Calculated properties

Li5Sr2Pd5 in Pmmm, interstitial Cl / DFT-r2SCAN (remark: with the framework broken) / Cl–host binding energy for a single guest atom 2.25 eV
monoclinic ZrTa3C4 in C2/m / DFT-r2SCAN / ΔEf -0.8 eV/atom
monoclinic Cd2ZnTe3 in Cc / DFT-r2SCAN / mass per unit volume 5.68 g/cc / decomposition energy (negative if stable) 5 meV per atom / cohesive energy 2.30 eV/atom
monoclinic Zr8N7 in C2/m / DFT-r2SCAN / surface energy γ of the lowest-energy face in its most stable termination 1.53 J/m2 / Φ (lowest-energy face, lowest-energy termination) 2.70 eV
monoclinic Zr2Ta2C3 in C2/m, Cl_i center / DFT-r2SCAN / Cl–host binding energy for a single guest atom -1.59 eV / relaxation volume of one Cl interstitial 12.7 Å3 / Δμ_tot of the cell upon incorporation of a single Cl atom 0.00 μB
orthorhombic La3Pd2Al9 in Immm, Vac_Pd⁰ center, Pd-rich / DFT-r2SCAN / defect formation energy 2.6 eV
cubic PdRh2Se4 in Fd-3m / DFT-r2SCAN / shear modulus of elasticity 23 GPa / E 66 GPa
LuTi7N8 in Fm-3m / DFT-r2SCAN / ΔEf -1.9 eV/atom